rhombohedral BeAlAsTe(01-18) surface (R3m) | r²SCAN | E_surf 0.66 J/m²